DFT results

We ran DFT-r2SCAN on Ca2Pt7CuP3 [I-4m2] and found that its average volume per atom is 16.6 Å^3/atom.
We ran DFT-r2SCAN on orthorhombic TbPdAl and found that its average volume per atom is 19.8 Å^3/atom.
When HgCdS2 [R-3m] is calculated with r²SCAN+rVV10, the average volume per atom is 25.9 Å^3/atom.
When RbNaHfTe3 [C2/c] is calculated with r²SCAN+rVV10, the average volume per atom is 36.6 Å^3/atom.
When Nb4CP2 [P-62m] is calculated with DFT-r2SCAN, the average volume per atom is 14.5 Å^3/atom.
We ran DFT-r2SCAN on Cs4TlPu3O12 [C2/m] and found that its average volume per atom is 18.0 Å^3/atom.
We ran DFT-r2SCAN on SrAcPd2 [Amm2] and found that its average volume per atom is 27.7 Å^3/atom.
When CsK2AgBr4 [Cmcm] is calculated with r²SCAN+rVV10, the average volume per atom is 35.8 Å^3/atom.
When SrPuN2 [R-3m] is calculated with DFT-r2SCAN, the average volume per atom is 16.5 Å^3/atom.
We ran r²SCAN+rVV10 on C10H18FNO3 [P2_1] and found that its average volume per atom is 8.2 Å^3/atom.
When ordered Rb0.25K0.75TlCl2 [R-3m] is calculated with r²SCAN+rVV10, the average volume per atom is 31.9 Å^3/atom.
We ran DFT-r2SCAN on EuSnSi3O9 [P-6c2] and found that its average volume per atom is 13.4 Å^3/atom.
When KRhO2 [P6_3/mmc] is calculated with DFT-r2SCAN, the average volume per atom is 12.6 Å^3/atom.
When MgMo2Si2 [P4/mbm] is calculated with DFT-r2SCAN, the average volume per atom is 14.5 Å^3/atom.
When CrRh3Pt2 [Cmmm] is calculated with DFT-r2SCAN, the average volume per atom is 14.1 Å^3/atom.
We ran r²SCAN+U on SrCa7Mn6Cr2O23 [P1] and found that its average volume per atom is 10.9 Å^3/atom.
We ran DFT-r2SCAN on V3CoRh2 [Cmmm] and found that its average volume per atom is 13.0 Å^3/atom.
We ran DFT-r2SCAN on YCu3P2 [C2/m] and found that its average volume per atom is 15.6 Å^3/atom.
When Ni4PtZn5 [P4/mmm] is calculated with DFT-r2SCAN, the average volume per atom is 12.1 Å^3/atom.
When Ni5ZrO4(BO3)2 [Pmc2_1] is calculated with r²SCAN+U, the average volume per atom is 9.9 Å^3/atom.
We ran DFT-r2SCAN on CuSc6S5 [C2/m] and found that its average volume per atom is 17.9 Å^3/atom.
When Na3CeRh2Se6 [C2/m] is calculated with DFT-r2SCAN, the average volume per atom is 22.4 Å^3/atom.
When La2Rh5InB2 [P4/mbm] is calculated with DFT-r2SCAN, the average volume per atom is 15.8 Å^3/atom.
We ran DFT-r2SCAN on NaLi3ZnTeO6 [C2] and found that its average volume per atom is 9.9 Å^3/atom.
We ran DFT-r2SCAN on BaZn5 [Pnma] and found that its average volume per atom is 19.6 Å^3/atom.
When Rh8SbTe2 [Immm] is calculated with DFT-r2SCAN, the average volume per atom is 16.1 Å^3/atom.
When Zr3Pd3Zn2 [P63/mcm] is calculated with DFT-r2SCAN, the average volume per atom is 17.7 Å^3/atom.
When CuMg3Sn2S8 [Imm2] is calculated with DFT-r2SCAN, the average volume per atom is 20.8 Å^3/atom.
We ran DFT-r2SCAN on Sr3YZn4 [P4/mmm] and found that its average volume per atom is 27.3 Å^3/atom.
When SrNiZn11 [C2/m] is calculated with DFT-r2SCAN, the average volume per atom is 15.4 Å^3/atom.
We ran DFT-r2SCAN on Sr2MnRh3Ge4 [P-4m2] and found that its average volume per atom is 19.1 Å^3/atom.
We ran DFT-r2SCAN on Pr4Y11S22 [C2/m] and found that its average volume per atom is 24.1 Å^3/atom.